Simulation summary

tetragonal HfIrPt2 (#123) by r2SCAN -> L* 75, color coordinate a* 5, CIE 1976 b* coordinate -6, chroma C* 7
orthorhombic LaFeIn2 (#63) by r2SCAN -> average spin moment ms per Fe site including the moments it induces 2.36 μB
monoclinic Pd4AuIn (#12) by r2SCAN -> single-crystal elastic constant C11 241 GPa, single-crystal elastic constant C12 140 GPa, single-crystal elastic constant C13 108 GPa, single-crystal elastic constant C22 237 GPa, single-crystal elastic constant C23 127 GPa, single-crystal elastic constant C33 252 GPa
cubic Sr3Co4Ge4 (#217) by r2SCAN -> net spin moment 0.00 Bohr magnetons per atom
orthorhombic BaCuPuS3 (#63) by r2SCAN -> density-of-states mass of conduction electrons 4.3 m_0, electron effective density of states (Nc) at 300 K 2.3e+20 cm⁻³, spacing of the two lowest conduction bands in the spin channel of the CBM 0.00 eV, energy separation to the opposite-spin conduction band minimum 0.37 eV, hole effective mass 0.96 m_0, hole DOS effective mass 0.88 m_0
tetragonal HgFeNpO6 (#102) by r2SCAN+U shifted to the HSE06 gap -> calculated E_onset − Eg 0.03 eV, optical absorption edge at 10 μm⁻¹ (direct transitions only) 2.80 eV, α_dir(589 nm) 1.5 per μm, photovoltaic efficiency limit of a 0.5 μm film from direct optical transitions 20.0 %
MgHf4In5 (P4/mmm) by r2SCAN -> magnesium electric field gradient (Vzz) 0.02 ×10²¹ V/m²
tetragonal Sr4Mg3Ga (#123) by r2SCAN -> mean Bader basin volume V_Bader of Sr 24.4 Å^3, mean Bader basin volume V_Bader of Mg 45.7 Å^3, mean Bader basin volume V_Bader of Ga 43.0 Å^3
Ta2VS6 (Cm) by r2SCAN+rVV10 -> ∂Eg/∂p -14.4 meV/GPa, calculated ∂Eg/∂(ln V) 0.52 eV, logarithmic derivative of the magnetic moment with respect to volume 0.41, bulk modulus −V(∂P/∂V) 36.0 GPa
orthorhombic TaNb2Au (#65) by r2SCAN -> interband contribution to ε2 at 3 eV 16, interband contribution to ε2 at 5 eV 13
monoclinic La2PtGa2 (#12) by r2SCAN -> single-crystal elastic constant C44 26.3 GPa, single-crystal elastic constant C55 31.8 GPa, single-crystal elastic constant C66 16.3 GPa, single-crystal elastic constant C15 7.1 GPa, single-crystal elastic constant C25 6.7 GPa, single-crystal elastic constant C35 8.8 GPa
monoclinic Li2TiO3 by r2SCAN -> electron mass in a direction 5° away from the perpendicular to the b–c plane 1.8 m_0, b-axis electron effective mass 2.2 m_0, electron effective mass at 5° from the c axis 3.4 m_0
orthorhombic ScZrZn4 (#71) by r2SCAN -> unscreened plasma frequency 4.32 eV, vF,rms 4.35 ×10⁵ m/s, bulk resistivity × electron mean free path 11.9 ×10⁻¹⁶ Ω m², ωp,min 3.94 eV, maximum Drude plasma frequency 4.91 eV, best-axis ρλ 8.61 ×10⁻¹⁶ Ω m²
monoclinic InTeCl (#14) by r2SCAN+rVV10 -> E_hull 1 meV per atom, cohesive energy (E_coh) 3.04 eV per atom, density 4.98 g/cm3, formation energy E_f calculated with spin–orbit coupling (SOC) -0.878 eV per atom
tetragonal Sr4As2N (#139) by r2SCAN+rVV10 -> average partial charge on strontium by Bader partitioning 1.40 e, average partial charge on arsenic by Bader partitioning -1.96 e, average partial charge on nitrogen by Bader partitioning -1.68 e
hexagonal Sc10Sn3As3 (#189) by r2SCAN -> largest magnetic moment from the spin density integrated over an atomic sphere 0.17 μB, mean spin splitting ⟨ΔEs⟩ of the filled bands (topmost 1 eV) 0.002 eV, mean spin splitting ⟨ΔEs⟩ of the empty bands (lowest 1 eV) 0.006 eV, largest transport spin polarization 0.0 %
orthorhombic YbPdIn2 (#63) by r2SCAN -> real relative permittivity (n² − k²) at 633 nm -3.1, imaginary part of the dielectric function at 633 nm 15
NaAg2AsS4 (I-42m) by r2SCAN -> E_hull 6 meV per atom, cohesive energy (E_coh) 3.10 eV per atom, density 3.89 g/cm3
cubic YHfRu2 (#225) by r2SCAN -> formation enthalpy -0.55 eV per atom
Cs3Hg2Br5Cl2 (I4/mmm) by r2SCAN + SOC -> r2SCAN+SOC band gap 0.18 eV
Cs2CuI8 (P-1) by HSE06 -> highest Cu on-site moment magnitude within atom-centered spheres 0.37 μB
Rb2NaCaCl5 (Cmcm) by r2SCAN+rVV10 -> average partial charge on rubidium by Bader partitioning 0.85 e, average partial charge on sodium by Bader partitioning 0.88 e, average partial charge on calcium by Bader partitioning 1.60 e, average partial charge on chlorine by Bader partitioning -0.84 e
trigonal AgScS2 (#156) by r2SCAN -> mh (∥ ab) 0.59 m_0, m*h,∥c 0.79 m_0
triclinic CsCuS4 (#2) by HSE06 -> calculated minimum direct band gap 2.24 eV, calculated electronic band gap Eg with SOC included 2.23 eV
tetragonal ordered W0.625Mo0.375 (#123) by r2SCAN -> interband contribution to ε2 at 0.5 eV 23, interband contribution to ε2 at 0.75 eV 24, interband contribution to ε2 at 1 eV 21, interband contribution to ε2 at 1.25 eV 18, interband contribution to ε2 at 1.5 eV 19, interband contribution to ε2 at 2 eV 28
monoclinic Ga2Te5 (#12) by r2SCAN+rVV10 shifted to the HSE06 gap -> refractive index n (λ → ∞) 3.58, ε_inf 12.8, index of refraction n for 589 nm light 5.05, birefringence Δn at long wavelengths 0.914, Δn at 589 nm 3.023, optical absorption edge at 1 μm⁻¹ (direct transitions only) 1.25 eV
V2RhGa (I4/mmm) by r2SCAN -> modulus of elasticity in shear 94.7 GPa, modulus of elasticity in tension 246 GPa, Poisson coefficient 0.30, density 8.48 g/cm3, bulk modulus −V(∂P/∂V) 201 GPa, Ranganathan–Ostoja-Starzewski anisotropy index 0.86
monoclinic Y4ScIn (#11) by r2SCAN -> mean atomic volume 29.8 A^3/atom
orthorhombic Pb2Cu3O2(NO3)2(SeO3)2 (#36) by r2SCAN+U+rVV10 -> average partial charge on lead by Bader partitioning 1.52 e, average partial charge on copper by Bader partitioning 1.17 e, average partial charge on nitrogen by Bader partitioning 0.88 e, average partial charge on selenium by Bader partitioning 2.13 e, average partial charge on oxygen by Bader partitioning -0.90 e
monoclinic ordered ScZr0.5Ti0.5N2 (#10) by r2SCAN -> single-crystal elastic constant C44 181 GPa, single-crystal elastic constant C55 183 GPa, single-crystal elastic constant C66 183 GPa, single-crystal elastic constant C15 -7.6 GPa, single-crystal elastic constant C25 6.8 GPa, single-crystal elastic constant C35 1.2 GPa
cubic Co3Si (#221) by r2SCAN -> site-resolved magnetic moment (Co) 1.57 μB, site-resolved magnetic moment (Si) -0.06 μB
tetragonal MoNi12Zn3 (#123) by r2SCAN -> logarithmic derivative of the magnetic moment with respect to volume 1.02, bulk modulus −V(∂P/∂V) 206 GPa